Relaxed structures from a DFT study of interstitial Ga at the Frank partial of interstitial type in Si (Fd-3m)

They can include metastable forms and reference structures, such as a clean host or a free molecule. Learned potentials proposed many of the starting structures, and made any amorphous part.

The defect in the dipole's cell (GaSi624, net moment 1 μB), relaxed in r2SCAN:
625
Lattice="20.0514 -20.3168 -0.0005 20.2121 20.3168 -0.0013 0 0 15.3992" pbc="T T T"
Si 25.353 -12.395 0.02
Si 18.636 -9.758 0.018
Si 14.104 -9.156 0.004
Si 20.885 -9.013 0.039
Si 14.128 -6.764 0.043
Si 25.561 6.778 0.044
Si 18.803 9.021 0.038
Si 25.588 9.171 0.003
Si 21.053 9.768 0.018
Si 14.341 12.405 0.018
Si 25.364 -10.053 0.058
Si 27.651 -9.526 0.102
Si 27.641 -7.144 0.116
Si 20.908 -6.663 0.079
Si 29.918 -6.602 0.122
Si 23.186 -5.978 0.098
Si 16.361 -5.893 0.067
Si 23.217 -3.602 0.136
Si 16.377 -3.514 0.119
Si 11.801 -2.806 0.12
Si 18.652 -2.736 0.129
Si 21.032 2.748 0.13
Si 27.885 2.82 0.126
Si 23.309 3.527 0.12
Si 16.451 3.608 0.141
Si 23.328 5.907 0.068
Si 16.496 5.984 0.1
Si 9.776 6.564 0.132
Si 18.775 6.67 0.079
Si 12.041 7.144 0.119
Si 12.04 9.525 0.101
Si 14.323 10.06 0.058
Si 29.89 -4.207 0.159
Si 25.496 -2.894 0.158
Si 18.706 -0.364 0.194
Si 20.979 0.377 0.194
Si 14.166 2.899 0.168
Si 9.758 4.167 0.177
Si 25.5 -0.473 0.278
Si 14.176 0.479 0.281
Si 11.918 -0.291 0.425
Si 27.756 0.3 0.424
Ga 30.963 -1.928 1.55
Si 8.308 -1.34 1.472
Si 31.383 1.353 1.492
Si 6.021 -1.138 1.597
Si 33.803 -1.098 1.641
Si 33.674 1.161 1.608
Si 19.751 -19.146 1.748
Si 35.898 -1.951 1.736
Si 5.958 1.124 1.655
Si 3.849 1.955 1.738
Si 37.816 1.984 1.73
Si 22.099 18.347 1.73
Si 19.952 19.16 1.747
Si 17.555 -15.991 1.836
Si 6.398 -4.773 1.839
Si 8.513 -3.636 1.84
Si 31.18 3.659 1.841
Si 33.299 4.79 1.838
Si 22.141 16.005 1.833
Si 24.117 -16.061 1.869
Si 19.751 -15.204 1.854
Si 26.439 -13.251 1.945
Si 13.065 -13.199 1.869
Si 19.743 -12.873 1.898
Si 15.25 -12.225 1.888
Si 21.978 -12.15 1.92
Si 15.259 -9.867 1.926
Si 10.802 -9.569 1.892
Si 17.489 -9.016 1.947
Si 10.862 -7.193 1.887
Si 33.327 -4.716 1.885
Si 35.63 -4.245 1.859
Si 6.362 4.74 1.898
Si 28.83 7.207 1.888
Si 22.202 9.028 1.946
Si 28.892 9.583 1.891
Si 24.431 9.881 1.925
Si 17.713 12.155 1.917
Si 24.443 12.24 1.886
Si 19.948 12.882 1.895
Si 26.627 13.217 1.865
Si 13.253 13.268 1.941
Si 19.945 15.214 1.85
Si 28.738 -10.439 2.032
Si 21.994 -9.816 1.961
Si 24.27 -9.196 1.986
Si 31.004 -7.498 2.043
Si 24.282 -6.837 2.022
Si 17.508 -6.654 1.988
Si 26.56 -6.234 2.048
Si 12.974 -6.021 1.971
Si 19.77 -5.883 2.008
Si 12.969 -3.587 2.035
Si 26.715 3.605 2.038
Si 19.917 5.894 2.007
Si 26.716 6.038 1.972
Si 13.109 6.211 2.047
Si 22.179 6.666 1.988
Si 15.389 6.83 2.021
Si 8.692 7.498 2.042
Si 15.413 9.194 1.984
Si 17.689 9.819 1.96
Si 10.955 10.44 2.031
Si 26.509 -3.834 2.094
Si 19.8 -3.519 2.05
Si 22.085 -2.79 2.069
Si 15.225 -2.729 2.051
Si 22.117 -0.415 2.126
Si 17.568 0.426 2.126
Si 24.46 2.743 2.053
Si 17.594 2.802 2.068
Si 10.793 3.159 2.137
Si 19.881 3.53 2.05
Si 13.071 3.804 2.084
Si 28.774 -3.226 2.163
Si 15.304 -0.335 2.178
Si 24.382 0.35 2.179
Si 10.881 0.722 2.424
Si 28.726 -0.714 2.457
Si 8.832 -0.068 3.334
Si 30.83 0.125 3.39
Si 5.046 -1.931 3.543
Si 32.576 -1.555 3.583
Si 2.892 -1.16 3.645
Si 36.815 1.177 3.648
Si 7.159 1.596 3.574
Si 34.662 1.952 3.55
Si 20.764 -18.342 3.677
Si 36.864 -1.136 3.669
Si 2.85 1.153 3.662
Si 18.947 18.354 3.68
Si 20.829 -15.999 3.774
Si 23.047 -15.262 3.797
Si 16.46 -15.222 3.767
Si 16.418 -12.9 3.81
Si 23.073 -12.949 3.842
Si 18.633 -12.097 3.827
Si 11.948 -10.225 3.818
Si 9.713 -6.54 3.802
Si 5.194 -4.221 3.755
Si 9.737 -4.152 3.788
Si 32.244 -3.853 3.811
Si 7.445 3.881 3.819
Si 29.958 4.169 3.795
Si 34.501 4.241 3.757
Si 29.981 6.558 3.803
Si 32.108 7.728 3.797
Si 27.745 10.242 3.816
Si 21.061 12.109 3.824
Si 27.798 12.606 3.795
Si 23.275 12.915 3.807
Si 16.62 12.959 3.838
Si 23.237 15.237 3.764
Si 16.647 15.273 3.791
Si 18.866 16.012 3.769
Si 25.354 -12.393 3.871
Si 25.366 -10.05 3.909
Si 18.636 -9.757 3.869
Si 14.104 -9.155 3.854
Si 20.886 -9.012 3.89
Si 14.128 -6.763 3.893
Si 20.909 -6.661 3.93
Si 16.361 -5.893 3.917
Si 23.328 5.907 3.917
Si 16.496 5.984 3.949
Si 18.775 6.67 3.929
Si 25.561 6.779 3.894
Si 18.803 9.021 3.888
Si 25.588 9.171 3.853
Si 21.053 9.768 3.867
Si 14.322 10.06 3.905
Si 14.339 12.405 3.866
Si 27.653 -9.521 3.954
Si 27.646 -7.139 3.973
Si 29.915 -6.563 3.981
Si 23.187 -5.976 3.952
Si 29.924 -4.163 4.037
Si 23.213 -3.599 4
Si 16.377 -3.514 3.969
Si 25.49 -2.887 4.04
Si 11.801 -2.806 3.97
Si 18.652 -2.736 3.98
Si 18.706 -0.365 4.043
Si 20.98 0.377 4.044
Si 21.032 2.749 3.979
Si 27.883 2.845 3.98
Si 14.166 2.899 4.018
Si 23.308 3.527 3.97
Si 16.451 3.608 3.99
Si 9.758 4.167 4.027
Si 9.776 6.563 3.982
Si 12.041 7.144 3.969
Si 12.039 9.525 3.953
Si 25.504 -0.465 4.136
Si 14.176 0.479 4.131
Si 11.918 -0.291 4.275
Si 27.752 0.346 4.321
Si 8.309 -1.34 5.321
Si 6.023 -1.138 5.445
Si 31.404 1.382 5.374
Si 33.758 -1.093 5.542
Si 5.958 1.124 5.504
Si 33.689 1.166 5.455
Si 19.754 -19.145 5.599
Si 35.859 -1.947 5.587
Si 3.849 1.956 5.587
Si 37.82 1.986 5.583
Si 22.102 18.346 5.58
Si 19.957 19.16 5.599
Si 24.117 -16.061 5.718
Si 17.556 -15.989 5.686
Si 19.753 -15.201 5.704
Si 13.067 -13.194 5.72
Si 19.746 -12.869 5.748
Si 15.252 -12.222 5.739
Si 10.801 -9.568 5.742
Si 10.861 -7.193 5.737
Si 6.399 -4.774 5.689
Si 33.329 -4.727 5.742
Si 35.627 -4.246 5.713
Si 8.514 -3.636 5.69
Si 31.18 3.677 5.707
Si 6.362 4.739 5.747
Si 33.301 4.797 5.693
Si 28.829 7.21 5.738
Si 28.891 9.585 5.74
Si 24.444 12.239 5.735
Si 19.948 12.882 5.744
Si 26.628 13.216 5.715
Si 19.944 15.213 5.699
Si 22.14 16.004 5.682
Si 26.44 -13.252 5.795
Si 21.982 -12.144 5.77
Si 15.26 -9.865 5.776
Si 22.001 -9.809 5.812
Si 24.278 -9.184 5.836
Si 17.489 -9.015 5.797
Si 17.508 -6.653 5.839
Si 12.974 -6.021 5.821
Si 26.714 6.043 5.826
Si 22.18 6.666 5.838
Si 22.202 9.028 5.796
Si 15.412 9.194 5.833
Si 17.689 9.819 5.809
Si 24.432 9.881 5.775
Si 17.712 12.155 5.766
Si 13.251 13.262 5.789
Si 28.737 -10.44 5.882
Si 31 -7.493 5.892
Si 24.298 -6.821 5.873
Si 26.578 -6.203 5.9
Si 19.77 -5.882 5.859
Si 26.608 -3.796 5.939
Si 12.969 -3.588 5.885
Si 19.797 -3.518 5.904
Si 22.079 -2.789 5.927
Si 15.225 -2.729 5.901
Si 24.46 2.744 5.903
Si 17.595 2.802 5.918
Si 19.882 3.53 5.9
Si 26.712 3.613 5.897
Si 13.071 3.804 5.933
Si 19.918 5.893 5.857
Si 13.108 6.21 5.897
Si 15.388 6.831 5.87
Si 8.692 7.498 5.892
Si 10.953 10.444 5.881
Si 28.884 -3.142 5.991
Si 22.114 -0.414 5.977
Si 15.305 -0.335 6.028
Si 24.378 0.35 6.035
Si 17.569 0.426 5.976
Si 10.793 3.159 5.986
Si 28.807 -0.704 6.291
Si 10.88 0.722 6.274
Si 8.832 -0.068 7.184
Si 30.856 0.083 7.204
Si 5.05 -1.931 7.392
Si 32.525 -1.585 7.425
Si 7.158 1.595 7.424
Si 34.665 1.956 7.401
Si 20.767 -18.341 7.528
Si 2.898 -1.16 7.493
Si 36.857 -1.14 7.51
Si 2.852 1.153 7.512
Si 36.815 1.174 7.497
Si 18.943 18.353 7.525
Si 20.83 -15.998 7.624
Si 23.047 -15.262 7.646
Si 16.462 -15.219 7.618
Si 5.194 -4.221 7.604
Si 9.737 -4.152 7.638
Si 29.946 4.177 7.65
Si 34.504 4.244 7.609
Si 32.106 7.73 7.648
Si 27.798 12.605 7.645
Si 23.238 15.236 7.612
Si 16.65 15.273 7.64
Si 18.868 16.011 7.619
Si 16.42 -12.897 7.66
Si 23.074 -12.948 7.691
Si 25.354 -12.392 7.72
Si 18.635 -12.095 7.677
Si 11.947 -10.224 7.668
Si 18.638 -9.755 7.719
Si 14.103 -9.155 7.704
Si 20.888 -9.01 7.74
Si 14.128 -6.763 7.743
Si 9.713 -6.54 7.652
Si 32.242 -3.872 7.662
Si 7.445 3.881 7.669
Si 29.977 6.563 7.656
Si 25.56 6.781 7.747
Si 18.804 9.021 7.737
Si 25.588 9.173 7.705
Si 21.053 9.768 7.717
Si 27.745 10.242 7.668
Si 21.061 12.109 7.673
Si 14.339 12.403 7.715
Si 23.276 12.914 7.656
Si 16.62 12.959 7.687
Si 25.367 -10.049 7.759
Si 27.653 -9.52 7.802
Si 27.649 -7.138 7.819
Si 20.912 -6.659 7.78
Si 29.913 -6.555 7.829
Si 23.191 -5.973 7.801
Si 16.36 -5.893 7.768
Si 23.231 -3.597 7.843
Si 16.375 -3.514 7.82
Si 11.801 -2.806 7.82
Si 18.649 -2.736 7.832
Si 21.032 2.749 7.83
Si 27.886 2.824 7.826
Si 23.308 3.528 7.822
Si 16.451 3.608 7.84
Si 23.328 5.907 7.768
Si 16.496 5.984 7.799
Si 9.776 6.563 7.832
Si 18.776 6.67 7.778
Si 12.04 7.145 7.818
Si 12.038 9.527 7.801
Si 14.323 10.059 7.755
Si 29.929 -4.158 7.875
Si 25.517 -2.887 7.873
Si 18.706 -0.364 7.894
Si 20.98 0.378 7.896
Si 14.166 2.898 7.867
Si 9.758 4.166 7.877
Si 25.509 -0.468 7.985
Si 14.176 0.478 7.98
Si 11.917 -0.291 8.124
Si 27.765 0.308 8.137
Si 8.309 -1.34 9.172
Si 31.391 1.362 9.18
Si 6.023 -1.138 9.296
Si 33.747 -1.108 9.335
Si 33.678 1.154 9.295
Si 19.755 -19.145 9.448
Si 35.854 -1.946 9.431
Si 5.958 1.124 9.354
Si 3.849 1.956 9.438
Si 37.821 1.985 9.431
Si 22.106 18.346 9.426
Si 19.962 19.16 9.44
Si 17.558 -15.989 9.535
Si 6.398 -4.774 9.539
Si 8.513 -3.636 9.54
Si 31.178 3.657 9.544
Si 33.294 4.794 9.539
Si 19.948 15.212 9.547
Si 22.143 16.004 9.531
Si 24.118 -16.061 9.568
Si 19.754 -15.2 9.553
Si 26.44 -13.251 9.644
Si 13.065 -13.197 9.569
Si 19.747 -12.869 9.597
Si 15.25 -12.224 9.588
Si 21.983 -12.144 9.619
Si 15.26 -9.866 9.626
Si 10.801 -9.568 9.593
Si 17.49 -9.015 9.647
Si 10.861 -7.193 9.588
Si 33.333 -4.733 9.584
Si 35.629 -4.245 9.561
Si 6.362 4.74 9.597
Si 28.828 7.211 9.592
Si 22.202 9.028 9.646
Si 28.891 9.586 9.593
Si 24.431 9.882 9.626
Si 17.713 12.154 9.614
Si 24.443 12.24 9.586
Si 19.949 12.881 9.593
Si 26.627 13.216 9.565
Si 13.252 13.259 9.639
Si 28.738 -10.439 9.73
Si 22.002 -9.808 9.661
Si 24.279 -9.183 9.685
Si 31 -7.492 9.736
Si 24.3 -6.82 9.721
Si 17.509 -6.653 9.688
Si 26.58 -6.203 9.747
Si 12.974 -6.021 9.672
Si 19.771 -5.882 9.708
Si 12.968 -3.587 9.736
Si 26.718 3.602 9.741
Si 19.917 5.894 9.707
Si 26.717 6.036 9.674
Si 13.109 6.209 9.746
Si 22.179 6.666 9.689
Si 15.389 6.829 9.72
Si 8.692 7.498 9.741
Si 15.413 9.193 9.682
Si 17.689 9.818 9.658
Si 10.953 10.445 9.729
Si 26.615 -3.796 9.785
Si 19.802 -3.518 9.75
Si 28.893 -3.149 9.836
Si 22.088 -2.789 9.769
Si 15.223 -2.729 9.751
Si 22.118 -0.414 9.828
Si 17.567 0.427 9.825
Si 24.462 2.742 9.753
Si 17.594 2.802 9.768
Si 10.793 3.159 9.836
Si 19.881 3.531 9.75
Si 13.071 3.803 9.783
Si 15.303 -0.335 9.878
Si 24.384 0.348 9.883
Si 28.806 -0.711 10.13
Si 10.881 0.721 10.124
Si 8.832 -0.069 11.035
Si 30.86 0.078 11.029
Si 5.048 -1.931 11.243
Si 32.53 -1.591 11.236
Si 34.662 1.956 11.236
Si 2.894 -1.16 11.343
Si 36.874 -1.139 11.344
Si 36.813 1.175 11.343
Si 7.158 1.595 11.274
Si 20.764 -18.341 11.379
Si 2.85 1.153 11.362
Si 18.955 18.353 11.367
Si 20.83 -15.999 11.473
Si 23.047 -15.262 11.496
Si 16.461 -15.22 11.465
Si 16.419 -12.898 11.509
Si 23.074 -12.949 11.541
Si 18.634 -12.096 11.526
Si 11.947 -10.227 11.519
Si 9.713 -6.54 11.503
Si 5.194 -4.221 11.454
Si 9.736 -4.152 11.488
Si 32.245 -3.873 11.501
Si 7.445 3.881 11.519
Si 29.951 4.165 11.492
Si 34.503 4.244 11.451
Si 29.979 6.555 11.505
Si 32.106 7.727 11.498
Si 27.744 10.243 11.518
Si 21.061 12.109 11.523
Si 27.797 12.606 11.496
Si 23.275 12.915 11.507
Si 16.622 12.957 11.536
Si 23.237 15.237 11.463
Si 16.657 15.27 11.484
Si 18.873 16.011 11.467
Si 25.354 -12.393 11.57
Si 25.367 -10.05 11.608
Si 18.638 -9.755 11.568
Si 14.103 -9.156 11.554
Si 20.888 -9.01 11.589
Si 14.128 -6.764 11.593
Si 20.912 -6.66 11.629
Si 23.191 -5.973 11.649
Si 16.36 -5.894 11.617
Si 23.328 5.906 11.618
Si 16.496 5.984 11.649
Si 18.775 6.67 11.628
Si 25.561 6.778 11.595
Si 18.803 9.021 11.587
Si 25.588 9.17 11.554
Si 12.04 9.522 11.647
Si 21.053 9.768 11.567
Si 14.324 10.056 11.605
Si 14.342 12.399 11.562
Si 27.653 -9.521 11.651
Si 27.649 -7.14 11.667
Si 29.914 -6.56 11.676
Si 29.934 -4.163 11.722
Si 23.23 -3.598 11.689
Si 16.375 -3.514 11.668
Si 25.515 -2.889 11.716
Si 11.8 -2.806 11.67
Si 18.65 -2.736 11.678
Si 18.704 -0.365 11.742
Si 20.978 0.377 11.742
Si 21.032 2.749 11.679
Si 27.889 2.818 11.675
Si 14.165 2.899 11.718
Si 23.308 3.527 11.67
Si 16.451 3.609 11.69
Si 9.758 4.166 11.726
Si 9.776 6.562 11.681
Si 12.041 7.142 11.667
Si 25.515 -0.47 11.835
Si 14.176 0.479 11.831
Si 11.917 -0.291 11.975
Si 27.776 0.302 11.984
Si 8.308 -1.34 13.022
Si 31.396 1.355 13.004
Si 6.021 -1.138 13.147
Si 33.805 -1.099 13.099
Si 33.683 1.161 13.136
Si 5.958 1.124 13.204
Si 19.75 -19.145 13.298
Si 35.895 -1.954 13.271
Si 3.849 1.955 13.287
Si 37.814 1.985 13.281
Si 22.102 18.347 13.278
Si 19.957 19.16 13.291
Si 24.117 -16.062 13.418
Si 17.556 -15.99 13.384
Si 19.752 -15.201 13.403
Si 13.065 -13.201 13.419
Si 19.746 -12.87 13.447
Si 15.25 -12.226 13.438
Si 10.801 -9.569 13.442
Si 10.861 -7.193 13.438
Si 6.397 -4.773 13.389
Si 33.348 -4.736 13.411
Si 35.642 -4.249 13.407
Si 8.513 -3.636 13.39
Si 31.18 3.651 13.394
Si 6.362 4.739 13.447
Si 33.297 4.788 13.387
Si 28.828 7.207 13.439
Si 28.891 9.583 13.442
Si 24.443 12.24 13.436
Si 19.949 12.882 13.444
Si 26.627 13.217 13.416
Si 19.946 15.213 13.398
Si 22.141 16.005 13.382
Si 26.439 -13.252 13.494
Si 21.982 -12.145 13.469
Si 15.259 -9.867 13.475
Si 22.001 -9.81 13.51
Si 24.277 -9.185 13.534
Si 17.489 -9.016 13.496
Si 17.508 -6.654 13.537
Si 12.974 -6.021 13.521
Si 26.716 6.034 13.524
Si 22.179 6.666 13.538
Si 22.202 9.028 13.496
Si 15.413 9.194 13.534
Si 17.689 9.819 13.509
Si 24.431 9.881 13.475
Si 17.713 12.154 13.465
Si 13.256 13.254 13.488
Si 28.738 -10.441 13.579
Si 31.006 -7.505 13.576
Si 24.297 -6.822 13.57
Si 26.579 -6.205 13.593
Si 19.769 -5.883 13.556
Si 26.605 -3.798 13.629
Si 12.969 -3.588 13.585
Si 19.799 -3.519 13.598
Si 22.082 -2.791 13.614
Si 15.225 -2.729 13.6
Si 24.461 2.741 13.602
Si 17.594 2.802 13.618
Si 19.881 3.53 13.6
Si 26.717 3.6 13.587
Si 13.07 3.804 13.633
Si 19.917 5.894 13.557
Si 13.108 6.21 13.596
Si 15.388 6.831 13.571
Si 8.692 7.497 13.591
Si 10.956 10.435 13.575
Si 28.884 -3.153 13.678
Si 22.113 -0.415 13.674
Si 15.304 -0.335 13.728
Si 24.377 0.346 13.726
Si 17.568 0.426 13.675
Si 10.792 3.159 13.686
Si 28.828 -0.718 13.99
Si 10.88 0.722 13.974
Si 8.832 -0.068 14.884
Si 30.903 0.067 14.88
Si 32.659 -1.582 15.04
Si 5.045 -1.931 15.094
Si 7.158 1.596 15.124
Si 34.648 1.945 15.094
Si 20.764 -18.342 15.227
Si 2.892 -1.16 15.195
Si 36.867 -1.136 15.201
Si 2.85 1.153 15.212
Si 36.805 1.176 15.195
Si 18.949 18.355 15.221
Si 20.828 -16 15.323
Si 23.046 -15.263 15.346
Si 16.46 -15.224 15.315
Si 5.193 -4.221 15.305
Si 9.737 -4.152 15.338
Si 32.239 -3.88 15.333
Si 29.95 4.164 15.341
Si 34.502 4.236 15.302
Si 32.107 7.727 15.346
Si 27.798 12.606 15.345
Si 23.237 15.237 15.313
Si 16.654 15.271 15.339
Si 18.87 16.012 15.319
Si 16.417 -12.902 15.358
Si 23.072 -12.95 15.391
Si 18.632 -12.099 15.376
Si 11.948 -10.227 15.367
Si 9.713 -6.54 15.352
Si 7.445 3.881 15.369
Si 29.98 6.555 15.353
Si 27.745 10.242 15.367
Si 21.061 12.109 15.373
Si 23.275 12.915 15.356
Si 16.622 12.958 15.387
